Calculated properties

Crystal & Space group & Case & Theory & Specific surface energy [J m⁻²] \\
\hline
LiNbO2 & R3m & (11-20) surface, 8.7 Å film & HSE & 2.36 \\
PtPd & P-6m2 & (11-20) surface, 9.5 Å film & r²SCAN & 1.90 \\